Simulation summary

r2SCAN run on TiTaMo [Cm] finished: Ti 3d electron count per atom (filled states) = 2.8, occupied Ti 3d band centre relative to EF = -1.45 eV, Ta 5d electron count per atom (filled states) = 4.0, occupied Ta 5d band centre relative to EF = -1.94 eV, Mo 4d electron count per atom (filled states) = 5.4, occupied Mo 4d band centre relative to EF = -1.98 eV